Calculated properties

MoSSe (space group P$\bar{6}$m2), bismuth substitutional on molybdenum (next to 6 S), 1/8 substitution by optB88-vdW (remark: doubtful: it includes the strain energy of another functional's geometry) => substitution energy 5.16 eV
Ti3Co3Ge2Si (space group P3), As substituting for Ge (next to 3 Co and 6 Ti), 1 in 6 by MACE-MPA-0 (machine-learned potential) => substitution energy -0.53 eV
SnSi$_5$N$_8$ (space group Pm), oxygen substitutional on nitrogen (site 4 of 8), O doping level: 4.17% by mBJ => net spin moment of the cell 1 μB, largest spin moment on one atom 0.326 μB
hexagonal perovskite CsMgCl$_3$ by r2SCAN meta-GGA (remark: doubtful: it includes the strain energy of another functional's geometry) => formation energy -2.28 eV per atom
W (space group Im$\bar{3}$m), substitutional manganese, 1/32 substitution by r²SCAN+rVV10 => density of states within about 0.4 eV of the Fermi level 0.427 states/eV per atom, spin polarisation near the Fermi level 8.98 %, net spin moment of the cell 2.854 μB, largest spin moment on one atom 3.007 μB
TaNbN$_2$ (space group Pc) by DFT (PBEsol) (remark: doubtful) => hole mass (harmonic mean over directions) 0.175 m_e
Cu$_2$GaAlSe$_4$ (space group I$\bar{4}$) by DFT (PBEsol) => lattice constant a 5.569 Å, lattice constant c 11.05 Å
WMoSe4 (space group P-6m2), Nb substituting for Mo, 1 in 4 by PET-OMat-S+D3(BJ) (machine-learned potential) => substitution energy -0.56 eV
PdNi3GeSi (space group P21/m), (010) surface, 5.6 Å film by DFT (PBE) => density of states within about 0.2 eV of the Fermi level 0.623 states/eV per atom
(11$\bar{2}$0) ZrMoN$_2$ surface (space group P$\bar{6}$m2), film 4.5 angstroms in thickness by PET-MAD-S 1.6 (machine-learned potential) => surface energy 1.85 J/m²
ZrGeO$_4$ (space group I4$_1$/a), neutral vacancy on the oxygen sublattice, 24-atom cell, chemical potentials of the pure elements by DFT-LDA (remark: doubtful: it includes the strain energy of another functional's geometry) => formation energy 4.35 eV
L10 CoPt (space group P4/mmm), (110) surface, 3.8 Å film by rVV10 (remark: doubtful: it includes the strain energy of another functional's geometry) => surface energy 2.24 J/m²
(110) Si surface (space group C2/m), 13.9 Å slab, dangling bonds saturated with H by HSE06@PBE => calculated smallest direct gap 2.002 eV [measured: bulk Si (Fd-3m): smallest direct gap = 3.4 eV (298 K, at Γ)]
(010) Li$_2$TaNbO$_6$ surface (space group Amm2), film 6.6 angstroms in thickness by HSE06@PBE => calculated smallest direct gap 5.974 eV
chernovite-(Y) (YAsO$_4$), (110)-oriented surface, film 7.5 angstroms in thickness by r2SCAN meta-GGA => electron affinity 3.66 eV
(11$\bar{2}$0) Ag$_2$TaNbO$_6$ surface (space group R$\bar{3}$), film 8.2 angstroms in thickness by MACE-MPA-0 (machine-learned potential) => surface energy 0.78 J/m²
Al$_3$In (space group I4/mmm) by PET-OMAD-S (machine-learned potential) => highest zone-centre vibration of the computed cell 229.2 cm⁻¹
(11$\bar{2}$0) wurtzite InN surface, film 7.1 angstroms in thickness by DFT (PBE) => electron affinity 4.84 eV [measured: InN (P63mc): electron affinity = 5.8 eV (approximate value)]
(110) Ta$_2$Nb$_3$CN$_4$ surface (space group I4/mmm), film 8.8 angstroms in thickness by r2SCAN meta-GGA => density of states within about 0.2 eV of the Fermi level 0.438 states/eV per atom
(11$\bar{2}$0) B$_2$NP surface (space group R3m), film 8.7 angstroms in thickness by HSE06@PBE => electron affinity 4.11 eV
Ta$_6$NbC$_7$ (space group Immm), hafnium substitutional on tantalum (site 3 of 3), Hf doping level: 16.7% by vdW-DF-cx => density of states within about 0.4 eV of the Fermi level 0.311 states/eV per atom
GaAl$_7$As$_8$ (space group P$\bar{4}$m2), silicon substitutional on aluminum (site 3 of 3), 1/14 substitution by DFT (PBEsol) (remark: doubtful) => net spin moment of the cell 0.001 μB, largest spin moment on one atom 0.000 μB
Sr2SnS4 (space group Ama2), Cl substituting for S (5-fold site), 6.25% Cl by HSE06@PBE => calculated widest gap near the Fermi level 1.320 eV, calculated gap between filled and empty levels 0.849 eV, net spin moment of the cell 1 μB, largest spin moment on one atom 0.190 μB
(11$\bar{2}$0) Cd$_2$SSe surface (space group P3m1), film 6.3 angstroms in thickness by GLLB-SC => calculated band gap 3.49 eV
Ag$_2$In$_3$ (space group P$\bar{3}$m1), neutral vacancy on the indium sublattice (11-fold site), indium-rich, 30 atoms/cell by DFT (PBEsol) (remark: doubtful) => formation energy 0.55 eV
(111) Cu3Au-type MnNi$_3$ surface, film 6.2 angstroms in thickness by DFT (PBEsol) => work function 4.66 eV
Zr$_3$TiN$_4$ (space group P4/mmm), neutral vacancy on the zirconium sublattice (site 1 of 2), (001) biaxial strain ε = +0.75%, 32-atom cell, relative to the pure elements by r²SCAN+SOC (remark: doubtful: it includes the strain energy of another functional's geometry) => formation energy 2.95 eV
(110) NiCu$_3$ surface (space group Pmmm), film 4.2 angstroms in thickness by DFT (PBE) => mean distance to the nearest neighbour 2.471 Å, distance between the film's outermost nuclei 2.107 Å, shortest distance between two atoms 2.372 Å
BN (space group P$\bar{6}$m2), isolated sheet, 3-layer by DFT (PBEsol) => electron affinity 1.53 eV [measured: BN (cubic, F-43m): electron affinity = -0.3 eV]
HfTi$_2$GeO$_8$ (space group Pm) by PBE0 => calculated band gap 5.31 eV
CdZnP2S6 (space group C2), sheet, 1 layer by PBE+D3(BJ) => cleavage energy 0.30 J/m²
NiAg2Al5 (space group Pmm2), (110) surface, 4.7 Å film by MACE-MPA-0 (machine-learned potential) => surface energy 0.67 J/m²